| formula | space group | system | functional | remark | mean electron mass [electron masses] | observed |
|---|---|---|---|---|---|---|
| C$_2$SiTi | P3m1 | +2.25% uniaxial strain along [11-20], other dimensions held | MS2 | doubtful: the k-points may have missed a band edge, or a crossing of bands | 0.33 | - |
| chalcopyrite AgGaS$_2$ | I-42d | - | DFT-PBEsol | - | 0.13 | - |
| zinc-blende CdTe | F-43m | -1.5% biaxial strain in the (110) plane, other dimensions held | DFT-PBE | - | 0.07 | unstrained CdTe (F-43m): electron mass = 0.096 m_e (298 K, density-of-states) |
| Mg$_2$O$_3$Zn | I4/mmm | +0.75% biaxial strain in the (001) plane | DFT-PBE | - | 0.29 | - |